With r2SCAN+SOC, we obtain for a neutral lanthanum interstitial in rhombohedral La₈P₃NTe₄ in #166 (32-atom cell, from the pure elements) (remark: doubtful: it includes the strain energy of another functional's geometry) a defect formation energy of 3.11 eV.
With rVV10, we obtain for a neutral sulfur-on-selenium antisite defect (next to 3 Mo) in hexagonal NbMo₃S₄Se₄ in #187 (36-atom cell, from the pure elements) a defect formation energy of -0.54 eV.
With r2SCAN+rVV10, we obtain for a neutral strontium-on-calcium antisite defect (site 3 of 3) in monoclinic SrCa₅Ag₆ in #10 (24-atom cell, from the pure elements) a defect formation energy of 0.19 eV.
With r²SCAN, we obtain for the neutral lead vacancy (next to 1 S, 4 Se and 1 Te) in monoclinic Pb₄S₂SeTe in #6 (32-atom cell, from the pure elements) (remark: doubtful: it includes the strain energy of another functional's geometry) a defect formation energy of 2.32 eV.
Calculations on a neutral Nb vacancy (site 2 of 4) in TaNb4TiC3 in Cm (36-atom cell, from the pure elements) with PET-OMat-S (machine-learned potential) yield a defect formation energy of 4.29 eV.
Calculations on the neutral platinum vacancy in CrB-type HfPt (24-atom cell, Hf-rich) with HSE06 (remark: doubtful: it includes the strain energy of another functional's geometry) yield a defect formation energy of 1.23 eV.
With r²SCAN, we obtain for the neutral copper vacancy (site 1 of 3) in rhombohedral Rh₃Cu₅ in #166 (32-atom cell, Cu-rich) a defect formation energy of 1.70 eV.
With PET-OMat-S (machine-learned potential), we obtain for the neutral copper vacancy in tetragonal TaNb₄Cu₄Si₄ in #87 (26-atom cell, from the pure elements) a defect formation energy of 1.23 eV.